## monoclinic InAlSc2YN5 [Cm]
B3PW91 results
remark: doubtful: it includes the strain energy of another functional's geometry
E_mix (ref. YSc2In2N5 and YSc2Al2N5, both Cm): 19.15 meV atom⁻¹